Calculated properties

* rhombohedral CsIF6 in R-3m: HISS+SOC calculated electronic band gap 5.29 eV
* tetragonal ZrGa in P4/mmm, on the lattice of ZrAl: HSE06 hybrid DFT calculated electronic band gap 0.00 eV
* rhombohedral InGa4As3Sb2 in R3m: OFR2 calculated electronic band gap 0.00 eV
* tetragonal Cs3RbTe2 in P-4m2, +0.75% biaxial strain in the (001) plane: DD-RSH-CAM+SOC calculated electronic band gap 3.45 eV
* rhombohedral In4As3Sb in R3m: HSEsol calculated electronic band gap 0.00 eV
* Li2O in Pnma, +0.5% uniaxial strain along [010]: HISS calculated electronic band gap 8.56 eV; vs experiment: unstrained Li2O (Fm-3m): band gap 8.0 eV (single crystal)
* monoclinic Ga3BNSb3 in Cm: DFT-LDA calculated electronic band gap 0.00 eV
* GaAlN2 in Pmn21, -4.5% biaxial strain in the (001) plane, other dimensions held: HSE06 hybrid DFT calculated electronic band gap 4.76 eV
* LiMgGaO3 in Imm2: r2SCAN meta-GGA calculated electronic band gap 4.27 eV
* NaCaLaBr6 in P3, -1.5% biaxial strain in the (11-20) plane: HSE06 hybrid DFT calculated electronic band gap 4.95 eV
* Be2AuGaSe4 in I-42m: DFT (PBEsol) calculated electronic band gap 1.11 eV
* monoclinic BaBiO3 in C2/m, +1% biaxial strain in the (001) plane: HSE12s calculated electronic band gap 1.03 eV
* monoclinic Sr2P2O7 in C2/m: DD-RSH-CAM calculated electronic band gap 9.31 eV
* rhombohedral InAl3N3As in R3m: HSE12s+SOC calculated electronic band gap 0.00 eV
* tetragonal Be2SeTe in P-4m2: SG4 calculated electronic band gap 1.59 eV
* cubic BaSrFeTaO6 in F-43m: HSE06 hybrid DFT (remark: not the ground state; doubtful) calculated electronic band gap 2.90 eV
* rhombohedral Mg2Pb3S5 in R-3m, +1% uniaxial strain along [1-100]: DFT (PBEsol) calculated electronic band gap 0.21 eV
* monoclinic ZrMo2O8 in C2/m: HSE06+D3(BJ) calculated electronic band gap 4.69 eV
* CoTeI in Pmmn, +2.4% uniaxial strain along [100], other dimensions held: OFR2 calculated electronic band gap 0.00 eV
* trigonal In5AlAs6 in P3m1, -0.75% uniaxial strain along [1-100]: r2SCAN meta-GGA calculated electronic band gap 0.37 eV
* monoclinic BClBrI in P21/m, at 3 GPa: RS-DDH calculated electronic band gap 4.90 eV
* cubic AgSn2 in Fm-3m, +1.6% biaxial strain in the (111) plane: HSEsol calculated electronic band gap 0.00 eV
* monoclinic BaAs2Bi in C2/m: DFT (PBEsol) calculated electronic band gap 0.00 eV
* Li2InAlSe4 in I-4: r2SCAN meta-GGA calculated electronic band gap 2.74 eV